| Crystal | Case | Method | Remark | Result |
|---|---|---|---|---|
| amorphous In-Zn mixed oxide with a molar In-to-Zn ratio of 1:5 | O atom (bonded to 1 In and 3 Zn; 3.09 Å from the defect) at interstitial H (charge -1; as a hydroxyl; nearest metals Zn at 2.0 Å, Zn at 2.3 Å, Zn at 2.5 Å, Zn at 2.5 Å and Zn at 2.8 Å) | LAK on r2SCAN geometries | such values missed their lab check; a learned potential made the glass; it may ionize in a larger cell; metals trap two of the electrons, and in HSE06 such forms are almost never as stable as charge +1; the sign means little, as η is near 1 | ¹⁷O quadrupolar coupling constant C_Q 1.92 MHz |
| a-In–Ga–Zn–O with cation ratio In:Ga:Zn = 5:1:3 | O atom (bonded to 2 In and 2 Zn; 3.65 Å from the defect) at an O vacancy holding one H (charge +1; as H on metal; the missing O was bonded to 2 In and 2 Zn; nearest metals Zn at 1.8 Å, In at 2.2 Å, In at 2.2 Å, Zn at 2.9 Å and Zn at 3.5 Å) | HSE06 on r2SCAN geometries | such values missed their lab check; a learned potential made the glass | ¹⁷O quadrupolar coupling constant C_Q 2.16 MHz |
| amorphous In-Ga mixed oxide with a molar In-to-Ga ratio of 1:5 | O atom (bonded to 3 Ga; 2.90 Å from the defect) at an O vacancy (charge 0; the missing O was bonded to 3 Ga; nearest metals Ga at 1.5 Å, Ga at 1.5 Å, Ga at 3.4 Å, Ga at 3.7 Å and Ga at 3.7 Å) | r²SCAN | such values missed their lab check; a learned potential made the glass; includes a lasting rearrangement of the glass | ¹⁷O quadrupolar coupling constant C_Q 5.61 MHz; EFG tensor asymmetry 0.64 |
| amorphous In-Zn mixed oxide with a molar In-to-Zn ratio of 2:1 | O atom (bonded to 3 In and 1 Zn; 3.16 Å from the defect) at an O vacancy (charge +2; the missing O was bonded to 3 In and 1 Zn; nearest metals In at 2.3 Å, In at 2.5 Å, In at 2.6 Å, In at 2.8 Å and Zn at 2.9 Å) | HSE06 on r2SCAN geometries | such values missed their lab check; a learned potential made the glass; includes a lasting rearrangement of the glass | ¹⁷O quadrupolar coupling constant C_Q 2.05 MHz |
| amorphous In-Ga-Zn oxide (In:Ga:Zn = 3:2:1) | O atom (bonded to 4 In at 2.13 to 2.28 Å), defect-free, quenched sample 3 | r²SCAN | such values missed their lab check; a learned potential made the glass | ¹⁷O quadrupolar coupling constant C_Q 1.79 MHz; EFG tensor asymmetry 0.54 |
| a-In–Ga–Zn–O with cation ratio In:Ga:Zn = 5:1:6 | O atom (bonded to 1 In and 2 Zn; 2.08 Å from the defect) at an O vacancy (charge +2; the missing O was bonded to 1 In and 3 Zn; nearest metals Zn at 2.2 Å, In at 2.3 Å, Zn at 2.3 Å, Zn at 2.9 Å and Zn at 3.7 Å) | r²SCAN | such values missed their lab check; a learned potential made the glass; includes a lasting rearrangement of the glass | ¹⁷O quadrupolar coupling constant C_Q 4.29 MHz; EFG tensor asymmetry 0.65 |
| amorphous In-Ga-Zn oxide (In:Ga:Zn = 1:2:1) | O atom (bonded to 2 In and 1 Zn; to 3 In and 1 Zn without the defect; 2.49 Å from the defect) at an O vacancy (charge +2; the missing O was bonded to 1 In, 2 Ga and 1 Zn; nearest metals In at 2.2 Å, Ga at 2.3 Å, Ga at 2.3 Å, Zn at 2.4 Å and Ga at 3.2 Å) | r²SCAN | such values missed their lab check; a learned potential made the glass; includes a lasting rearrangement of the glass | ¹⁷O quadrupolar coupling constant C_Q 4.22 MHz; EFG tensor asymmetry 0.48 |
| amorphous In-Ga mixed oxide with a molar In-to-Ga ratio of 2:1 | O atom (bonded to 2 In and 2 Ga at 1.93 to 2.22 Å), non-defective cell, melt-quench realization 3 | HSE06 on r2SCAN geometries | such values missed their lab check; a learned potential made the glass | ¹⁷O quadrupolar coupling constant C_Q -2.42 MHz |
| amorphous In-Zn mixed oxide with a molar In-to-Zn ratio of 1:1 | O atom (bonded to 3 In and 1 Zn; 3.87 Å from the defect) at an O vacancy (charge 0; the missing O was bonded to 1 In and 2 Zn; nearest metals Zn at 1.4 Å, Zn at 1.7 Å, In at 1.9 Å, Zn at 3.4 Å and Zn at 3.5 Å) | r²SCAN | such values missed their lab check; a learned potential made the glass | ¹⁷O quadrupolar coupling constant C_Q -2.68 MHz; EFG tensor asymmetry 0.11 |
| amorphous In-Ga-Zn oxide (In:Ga:Zn = 1:1:2) | O atom (bonded to 1 In, 1 Ga and 1 Zn; 2.82 Å from the defect) at an O vacancy with one H 4.8 Å away (charge -1; as H on metal; the missing O was bonded to 1 In and 2 Zn; the metals nearest to the vacant site are In at 1.4 Å, Zn at 2.0 Å, Zn at 2.5 Å, Zn at 3.1 Å and Zn at 3.3 Å) | LAK on r2SCAN geometries | such values missed their lab check; a learned potential made the glass; metals trap two of the electrons, and in HSE06 such forms are almost never as stable as charge +1 | ¹⁷O quadrupolar coupling constant C_Q -4.38 MHz |
| a-In–Ga–Zn–O with cation ratio In:Ga:Zn = 1:4:1 | O atom (bonded to 1 In, 2 Ga and 1 Zn; to 2 Ga and 1 Zn without the defect; 3.52 Å from the defect) at an O vacancy holding two H (charge +2; as one H on metal and a hydroxyl; the missing O was bonded to 2 Ga and 1 Zn; nearest metals Ga at 1.8 Å, Ga at 1.9 Å, Zn at 2.6 Å, Ga at 2.9 Å and Ga at 3.7 Å) | LAK on r2SCAN geometries | such values missed their lab check; a learned potential made the glass; the sign means little, as η is near 1 | ¹⁷O quadrupolar coupling constant C_Q -3.84 MHz |
| a-InGaZnO4 (low density, 4.75 g/cc) | O atom (bonded to 2 In and 2 Zn; 2.86 Å from the defect) at an O vacancy holding two H (charge 0; as two H on metals; the missing O was bonded to 1 In and 3 Zn; nearest metals Zn at 1.8 Å, In at 1.9 Å, Zn at 2.0 Å, Zn at 3.2 Å and Zn at 3.2 Å) | r²SCAN | such values missed their lab check; a learned potential made the glass; includes a lasting rearrangement of the glass | ¹⁷O quadrupolar coupling constant C_Q 2.06 MHz; EFG tensor asymmetry 0.81 |
| amorphous In-Ga-Zn oxide (In:Ga:Zn = 2:3:1) | O atom (bonded to 1 In and 2 Ga; 3.59 Å from the defect) at an O vacancy (charge +2; the missing O was bonded to 2 In, 1 Ga and 1 Zn; nearest metals In at 2.3 Å, Zn at 2.3 Å, In at 2.9 Å, Ga at 2.9 Å and Ga at 3.4 Å) | HSE06 on r2SCAN geometries | such values missed their lab check; a learned potential made the glass | ¹⁷O quadrupolar coupling constant C_Q 6.26 MHz |
| amorphous Ga-Zn oxide (Ga:Zn = 2:1) | O atom (bonded to 3 Ga; 3.51 Å from the defect) at interstitial H (charge +1; as a hydroxyl; nearest metals Ga at 2.3 Å, Ga at 2.4 Å, Ga at 2.6 Å, Zn at 2.6 Å and Zn at 3.0 Å) | HSE06 on r2SCAN geometries | such values missed their lab check; a learned potential made the glass | ¹⁷O quadrupolar coupling constant C_Q 4.62 MHz |
| a-In–Ga–Zn–O with cation ratio In:Ga:Zn = 1:1:4 | O atom (bonded to 4 Zn at 1.95 to 2.02 Å), non-defective cell, melt-quench realization 5 | HSE06 on r2SCAN geometries | such values missed their lab check; a learned potential made the glass; the sign means little, as η is near 1 | ¹⁷O quadrupolar coupling constant C_Q 1.76 MHz |
| a-In–Ga–Zn–O with cation ratio In:Ga:Zn = 3:1:1 | O atom (bonded to 1 In, 1 Ga and 1 Zn; 2.96 Å from the defect) at an O vacancy (charge +2; the missing O was bonded to 1 In, 1 Ga and 1 Zn; nearest metals In at 2.1 Å, Ga at 2.1 Å, Zn at 2.4 Å, In at 3.2 Å and Ga at 3.3 Å) | HSE06 on r2SCAN geometries | such values missed their lab check; a learned potential made the glass | ¹⁷O quadrupolar coupling constant C_Q -3.48 MHz |
| a-In–Ga–Zn–O with cation ratio In:Ga:Zn = 1:3:6 | O atom (bonded to 2 Ga and 1 Zn at 1.85 to 1.96 Å), non-defective cell, melt-quench realization 5 | r²SCAN | such values missed their lab check; a learned potential made the glass | ¹⁷O quadrupolar coupling constant C_Q 4.54 MHz; EFG tensor asymmetry 0.53 |
| amorphous In-Ga mixed oxide with a molar In-to-Ga ratio of 3:1 | O atom (bonded to 4 In; 3.18 Å from the defect) at an O vacancy (charge +2; the missing O was bonded to 2 In and 1 Ga; nearest metals Ga at 2.0 Å, In at 2.5 Å, In at 3.0 Å, In at 3.2 Å and Ga at 3.4 Å) | HSE06 on r2SCAN geometries | such values missed their lab check; a learned potential made the glass; includes a lasting rearrangement of the glass | ¹⁷O quadrupolar coupling constant C_Q -5.34 MHz |
| amorphous In-Ga mixed oxide with a molar In-to-Ga ratio of 1:2 | O atom (bonded to 1 In and 2 Ga; 3.12 Å from the defect) at an O vacancy holding two H (charge +2; as one H on metal and a hydroxyl; the missing O was bonded to 2 In and 1 Ga; nearest metals Ga at 1.9 Å, In at 2.7 Å, Ga at 3.0 Å, Ga at 3.2 Å and In at 3.4 Å) | HSE06 on r2SCAN geometries | such values missed their lab check; a learned potential made the glass | ¹⁷O quadrupolar coupling constant C_Q 4.40 MHz |
| amorphous In-Ga mixed oxide with a molar In-to-Ga ratio of 1:1 | O atom (bonded to 3 In and 1 Ga; 3.52 Å from the defect) at an O vacancy holding one H (charge -1; as H on metal; the missing O was bonded to 2 In and 2 Ga; nearest metals Ga at 1.9 Å, In at 2.1 Å, In at 2.2 Å, Ga at 2.3 Å and Ga at 3.6 Å) | r²SCAN | such values missed their lab check; a learned potential made the glass; metals trap two of the electrons, and in HSE06 such forms are almost never as stable as charge +1 | ¹⁷O quadrupolar coupling constant C_Q -3.37 MHz; EFG tensor asymmetry 0.24 |
| amorphous In2O3 (a-In2O3) | O atom (bonded to 4 In; 3.51 Å from the defect) at interstitial H (charge +1; as a hydroxyl; nearest metals In at 2.6 Å, In at 2.7 Å, In at 2.7 Å, In at 2.9 Å and In at 2.9 Å) | HSE06 on r2SCAN geometries | such values missed their lab check; a learned potential made the glass | ¹⁷O quadrupolar coupling constant C_Q 3.16 MHz |
| amorphous In-Zn oxide (In:Zn = 1:3) | O atom (bonded to 1 In and 2 Zn; to 2 In and 2 Zn without the defect; 1.66 Å from the defect) at interstitial H (charge +1; as a hydroxyl; nearest metals Zn at 2.3 Å, Zn at 2.5 Å, In at 2.8 Å, In at 2.8 Å and In at 3.0 Å) | HSE06 on r2SCAN geometries | such values missed their lab check; a learned potential made the glass; includes a lasting rearrangement of the glass | ¹⁷O quadrupolar coupling constant C_Q 3.86 MHz |
| a-In–Ga–Zn–O with cation ratio In:Ga:Zn = 10:1:1 | O atom (bonded to 3 In and 1 Ga; 3.03 Å from the defect) at an O vacancy holding two H (charge +2; as one H on metal and a hydroxyl; the missing O was bonded to 2 Ga and 1 Zn; nearest metals Ga at 1.8 Å, Zn at 1.9 Å, Ga at 2.8 Å, Ga at 3.2 Å and In at 3.5 Å) | HSE06 on r2SCAN geometries | such values missed their lab check; a learned potential made the glass | ¹⁷O quadrupolar coupling constant C_Q 3.43 MHz |
| a-In–Ga–Zn–O with cation ratio In:Ga:Zn = 2:1:3 | O atom (bonded to 4 Zn at 1.95 to 2.05 Å), non-defective cell, melt-quench realization 7 | r²SCAN | such values missed their lab check; a learned potential made the glass | ¹⁷O quadrupolar coupling constant C_Q 2.05 MHz; EFG tensor asymmetry 0.86 |
| amorphous Ga-Zn mixed oxide with a molar Ga-to-Zn ratio of 1:2 | O atom (of a hydroxyl; neighbours Zn at 1.93 Å (which has 4 O), Zn at 1.97 Å (3 O); H at 0.971 Å; 0.97 Å from the defect) at interstitial H (charge -1; as a hydroxyl; nearest metals Zn at 2.4 Å, Zn at 2.5 Å, Zn at 2.6 Å, Zn at 2.6 Å and Ga at 3.2 Å) | HSE06 on r2SCAN geometries | such values missed their lab check; a learned potential made the glass; metals trap two of the electrons, and in HSE06 such forms are almost never as stable as charge +1; includes a lasting rearrangement of the glass | ¹⁷O quadrupolar coupling constant C_Q -6.76 MHz; EFG tensor asymmetry 0.36 |
| amorphous Ga2O3 (a-Ga2O3) | O atom (bonded to 3 Ga; 3.56 Å from the defect) at interstitial H (charge -1; as H on metal; nearest metals Ga at 1.6 Å, Ga at 2.5 Å, Ga at 3.0 Å, Ga at 3.2 Å and Ga at 3.3 Å) | r²SCAN | such values missed their lab check; a learned potential made the glass; usually not the lowest form at this charge; includes a lasting rearrangement of the glass | ¹⁷O quadrupolar coupling constant C_Q 5.40 MHz; EFG tensor asymmetry 0.29 |
| amorphous Ga-Zn mixed oxide with a molar Ga-to-Zn ratio of 1:5 | O atom (bonded to 4 Zn; 3.21 Å from the defect) at an O vacancy holding one H (charge -1; as H on metal; the missing O was bonded to 2 Ga and 1 Zn; nearest metals Ga at 1.6 Å, Zn at 2.0 Å, Ga at 2.9 Å, Zn at 3.0 Å and Zn at 3.3 Å) | r²SCAN | such values missed their lab check; a learned potential made the glass; metals trap two of the electrons, and in HSE06 such forms are almost never as stable as charge +1 | ¹⁷O quadrupolar coupling constant C_Q -2.39 MHz; EFG tensor asymmetry 0.51 |
| amorphous Ga-Zn mixed oxide with a molar Ga-to-Zn ratio of 5:1 | O atom (bonded to 2 Ga and 1 Zn at 1.81 to 2.02 Å), non-defective cell, melt-quench realization 5 | HSE06 on r2SCAN geometries | such values missed their lab check; a learned potential made the glass | ¹⁷O quadrupolar coupling constant C_Q 5.39 MHz |
| amorphous In-Zn mixed oxide with a molar In-to-Zn ratio of 5:1 | O atom (bonded to 3 In; to 4 In without the defect; 2.89 Å from the defect) at an O vacancy holding two H (charge 0; as two H on metals; the missing O was bonded to 2 In and 1 Zn; nearest metals Zn at 1.9 Å, In at 2.2 Å, In at 2.4 Å, Zn at 3.2 Å and In at 3.4 Å) | LAK on r2SCAN geometries | such values missed their lab check; a learned potential made the glass; the structure isn't a minimum in HSE06 | ¹⁷O quadrupolar coupling constant C_Q 3.91 MHz |